{"formula": "cubic SnSbF6", "sg": "#225", "xc": "r²SCAN", "volume-normalized absorption cross section of a small nanosphere in water (400–700 nm) [μm²/μm³]": 4.9, "volume-normalized absorption cross section of a small nanosphere in water (700–1350 nm) [μm²/μm³]": 33}
{"formula": "monoclinic ordered AgTe0.5S1.5", "sg": "#15", "xc": "r²SCAN", "Te–S nearest-neighbor distance [Å]": 2.42, "Ag–S nearest-neighbor distance [Å]": 2.75}
{"formula": "tetragonal Zr6C2N", "sg": "#136", "xc": "r²SCAN", "bulk modulus B_0 [GPa]": 168}
{"formula": "tetragonal Sr2Ag4Sn3Bi", "sg": "#115", "xc": "r²SCAN", "crystal density [g cm⁻³]": 7.40}